{"compound": "orthorhombic cadmium beryllium telluride Cd2BeTe3", "space_group": "Cmc2_1", "system": "temperature: 300", "method": "Boltzmann equation in r2SCAN", "isotropic average of the lattice thermal conductivity at 300 K at the r2SCAN level [W/m-K]": 4.53, "worst-direction phonon thermal conductivity kph at 300 K (Boltzmann transport, r2SCAN) [W/m-K]": 4.28, "lattice thermal conductivity anisotropy ratio κ_max/κ_min at 300 K (BTE, r2SCAN)": 1.12, "⟨Γ/ω⟩ (phonon BTE, r2SCAN, 300 K) [%]": 1.02, "coherence fraction κC/(κP + κC) at 300 K from r2SCAN BTE calculations [%]": 1.53}
{"compound": "tetragonal Mg2PbGeP4", "space_group": "I-4", "method": "DFT (r2SCAN)", "κL along the highest-κ direction at 300 K (r2SCAN, BTE) [W/m-K]": 12.50}